Computed values

D022-TiGa$_3$(100) surface (space group I4/mmm), 9.5 Å slab
functional: SCAN
remark: doubtful: it includes the strain energy of another functional's geometry
specific surface energy: 1.74 J/m2

Al3PAsSb (space group P3m1), (11-20) surface, 4.1 Å film
functional: DFT-LDA
IP: 5.73 eV

SnPtS$_2$Se$_2$ (space group P2/m), two-dimensional crystal, number of layers: 2
functional: vdW-DF
theoretical band gap E$_g$: 1.18 eV

Li2ZrMoO6 (space group R3)
functional: DFT (PBE)
average electronic part of the relative permittivity: 5.517
mean long-wavelength refractive index: 2.349
signed birefringence (n$_ε$ − n$_ω$): -0.015

In2AlAs2Sb (space group Imm2), (010) surface, 6.4 Å film
functional: r2SCAN meta-GGA
IP: 4.86 eV

HfO2 (space group P42/nmc), Nb substituting for Hf, 1 in 8
functional: PET-OMat-S (machine-learned potential)
energy of substitution: 3.93 eV

fluorite thorium oxide
functional: r2SCAN meta-GGA
lattice parameter a: 5.602 angstrom
measured: a = 5.595 Å (thorianite, fluorite type)

NaAuF4 (space group I4/mcm), neutral Na interstitial, 24-atom cell
functional: DFT (PBE)
remark: doubtful
M$_{tot}$ per cell: 0.038 μB
largest on-site spin moment: 0.143 μB